{"formula": "In2CdPtBa", "sg": "I4mm", "xc": "linear response in PBEsol", "electron-phonon mass enhancement parameter λ": 0.65}